First-principles data

compound, space group, theory, remark, 300 K intrinsic carrier concentration [cm^-3], 600 K intrinsic carrier concentration [cm^-3], 900 K intrinsic carrier concentration [cm^-3]
Zr3Pd4As4, Pm, HSE06 with spin–orbit coupling, -, 2.8e+20, 3.1e+20, 3.8e+20
Sr3BiN, Pm-3m, r2SCAN with spin–orbit coupling, "The undoped crystal's own electrons and holes change the coefficient by 10 μV/K or more up to 10¹⁸ per cm³ at 600 K and up to 10¹⁹ at 900 K, and the second set's often at heavier doping and lower temperature too. Those values hang on the gap, and on giving electrons and holes the same relaxation time. r2SCAN usually makes a gap too narrow. HSE06 gives these bands a gap of 0.58 eV", 4.9e+15, 5.5e+17, 3.8e+18